DFT results

crystal; space group; system; method; remark; formation energy [eV per atom]
tetragonal Mg2Au2Ag; P4/mbm, no. 127; -; HSE06; doubtful: it includes the strain energy of another functional's geometry; -0.4
orthorhombic VMoB2; Pmc21, no. 26; -; optB88-vdW; doubtful: it includes the strain energy of another functional's geometry; -0.6
hexagonal UCoSn; P-62m, no. 189; -; MACE-MPA-0 (machine-learned potential); -; -0.2
Nb2PdSi2; P4/mbm; -; PET-MAD-S 1.6 (machine-learned potential); -; -0.6
tetragonal HfZrAg; P4/mmm, no. 123; -; MACE-MPA-0 (machine-learned potential); -; -0.1
cubic Zr4Rh4Sb3As; P-43m, no. 215; -; LDA; doubtful: it includes the strain energy of another functional's geometry; -1.0
tetragonal VMo4Ge3; I4/mcm, no. 140; -; HSE06; doubtful: it includes the strain energy of another functional's geometry; -0.2
monoclinic Ca2Pd2Ga; C2/c, no. 15; -; r2SCAN+D3(BJ); -; -0.8
tetragonal CaZr4Zn5; P4/mmm, no. 123; -; HSE06; doubtful: it includes the strain energy of another functional's geometry; -0.3
trigonal K2Sr2Ge2O7; P-3, no. 147; -; PBEsol; -; -2.1
Y6RuGa2; P-62m; -; SevenNet-l3i5 (machine-learned potential); -; -0.5
CsRbNa2Zn2S4; C2; -; PBEsol; -; -1.0
tetragonal V4Fe5Ga; P4/mmm, no. 123; -; MS-PBEl; doubtful: it includes the strain energy of another functional's geometry; -0.2
monoclinic BiNbO4; C2/c, no. 15; -; MACE-MPA-0 (machine-learned potential); -; -2.2
monoclinic Pd10ZnAg; C2/m, no. 12; -; optB86b-vdW; doubtful: it includes the strain energy of another functional's geometry; -0.1
IrRh3; Pmmm; -; WC; doubtful: it includes the strain energy of another functional's geometry; 0.0
triclinic Nb4NiPdS8; P-1, no. 2; -; WC; doubtful: it includes the strain energy of another functional's geometry; -1.1
CsKRb2Ca4As4; I4mm; -; PET-OMAD-S (machine-learned potential); -; -0.9
tetragonal AgCd2AlSe4; I-42m, no. 121; -; r2SCAN+D3(BJ)-ATM; doubtful: it includes the strain energy of another functional's geometry; -0.7
monoclinic HfPtSe3Te; C2/m, no. 12; isolated sheet, 1-layer; rev-vdW-DF2; -; -0.6
monoclinic Sn3C2Si7; Cm, no. 8; -; r2SCAN; doubtful: it includes the strain energy of another functional's geometry; 0.3
Fe3Pt2Ni5; P2/m; -; r2SCAN; doubtful: it includes the strain energy of another functional's geometry; -0.1
Mg2Zn2CdO5; Imm2; -; r2SCAN; -; -2.1
In3Bi3Se7S; R3m; -; PET-OMAD-S (machine-learned potential); -; -0.4